Simulation summary

AlB2-type HfB2 [P6/mmm], +0.75% biaxial strain in the (10-10) plane / PET-MAD-S 1.6 (machine-learned potential) / elastic strain energy: 1.685 meV atom⁻¹ / avg. in-plane stress (+ = tension): 3.601 GPa
tetragonal Co2CuIn [P4/mmm] / r²SCAN / volume per atom: 13.6 Å^3/atom
rhombohedral YPt2Al [R-3m] / HSE06 (remark: doubtful: it includes the strain energy of another functional's geometry) / formation energy: -1.27 eV/atom
orthorhombic V2MoAl [Ama2] / AM05 / density of electronic states g(E) within roughly 0.2 eV on either side of the Fermi level: 1.301 states/eV per atom
tetragonal Ca4BiTeSBr [I-4m2] / r2SCAN+D3(BJ) / formation energy: -1.88 eV/atom
orthorhombic Zr3Ru [Immm] / PET-MAD-S 1.6 (machine-learned potential) / volume per atom: 20.2 Å^3/atom
Sc5GaN6 [Cm] / r²SCAN (remark: doubtful) / harmonic average of the effective mass of holes over crystal directions: 2.729 m₀
Mg3Al [Pm-3m] / rSCAN / density of electronic states g(E) within roughly 0.2 eV on either side of the Fermi level: 0.383 states/eV per atom